* densified glassy SiO2, one Ar atom, guest in the most stable position of one cell, its centre 2.76 Å from the nearest atom of the empty glass, nearest guest–host pair Ar–O at 2.88 Å: r²SCAN+rVV10 (remark: not checked against measurements; the glass is a bond-switching model) solution energy (relative to the free gas, negative if bound) 0.03 eV, zero-point energy (ZPE) contribution to the energy of solution 0.02 eV
* CuAl2 in I4/mcm, indium at the copper position (In(Cu)): r²SCAN (remark: not checked against measurements) solution energy of In relative to bulk In and bulk Cu 2.09 eV
* Al3Sc in Pm-3m, lanthanum at the aluminum position (La(Al)), Δμi ≤ 0 and vacancy E_f ≥ 0 as the only bounds on the rich limits, no limits from other compounds: optB86b-vdW on r²SCAN geometries (remark: not checked against measurements) La impurity formation energy in the Al-rich limit, referenced to bulk La 2.83 eV, La impurity formation energy in the Sc-rich limit, referenced to bulk La 2.19 eV
* amorphous sp² network of BN, one N2 molecule, most stable site in a single supercell, center 3.06 Å from the nearest unperturbed host atom, shortest guest–host distance d(N–N) = 3.09 Å: rev-vdW-DF2 on r²SCAN+rVV10 geometries (remark: not checked against measurements; the glass is a bond-switching model; for the intact gas, which may also react with the glass) solution energy (relative to the free gas, negative if bound) -0.33 eV